[r2SCAN+rVV10] 2×1 reconstruction of the clean Si(001) surface, reaction AsH2C(CH3)3(g) → AsHC(CH3)3* + H* (dissociative adsorption) at neighbouring atoms of two dimers in one row (bare Ge and bare Ge), 2.36 nm² simulation cell (remark: the path was followed in a higher electronic state): bond distance of the new As-Ge bond in the product state = 2.44 Å, bond distance of the new H-Ge bond in the product state = 1.53 Å
[r2SCAN+rVV10] 2×1 reconstruction of the clean Ge(001) surface, reaction AsH2C(CH3)3(g) → AsHC(CH3)3* + H* (dissociative adsorption) at neighbouring atoms of two dimers in one row (bare Ge and bare Ge), 2.56 nm² simulation cell: bond distance of the new As-Ge bond in the product state = 2.44 Å, bond distance of the new H-Ge bond in the product state = 1.54 Å